Simulation summary

* Mg2HgF6 in P-31m: HSE computed band gap 5.0 eV
* C3H8CoN2O6 in P2_12_12_1: r2SCAN+U+rVV10 net magnetic moment 0.0 μB per atom
* Ac2Ni2In in Cmmm: r²SCAN plasma frequency 3.94 eV, rms Fermi velocity 4.83 ×10⁵ m/s, resistivity times mean free path 16.1 ×10⁻¹⁶ Ω m², lowest plasma frequency 2.83 eV, highest plasma frequency 4.62 eV, resistivity times mean free path along best axis 11.7 ×10⁻¹⁶ Ω m²
* Mg5Ga5Al2 in C2/m: r²SCAN elastic constant (C44) 24.3 GPa, elastic constant (C55) 24.8 GPa, elastic constant (C66) 21.9 GPa, elastic constant (C15) 2.0 GPa, elastic constant (C25) 4.5 GPa, elastic constant (C35) 7.7 GPa